HISS run on N_O defect in amorphous InGaZnO4 with a low mass density of 5.53 g cm⁻³, in place of an O atom that was bonded to four In atoms at 2.13, 2.16, 2.22 and 2.34 Å (remark: a learned potential made the glass; not checked against measurements, and a related check on crystals missed; a single hole may be bound too weakly; one site in one model) finished: effective correlation energy U = 0.29 eV
rev-vdW-DF2 run on surface reaction Al(CH3)3I(ads) + ScI2(ads) → Al(CH3)2I(ads) + Sc(CH3)I2(ads) on Al/Sc-terminated Al3Sc(111) (remark: the saddle is only one stage's, and another may be higher; DFT didn't follow the whole path) finished: Al-C distance in the transition state (breaking bond) = 3.22 Å, C-Sc distance in the transition state (forming bond) = 2.28 Å, magnitude of the transition state's imaginary frequency (rigid slab) = 64 cm-1, net Bader charge on the adsorbate in the transition state = -0.53 e, zero-point correction to the forward barrier = -0.04 eV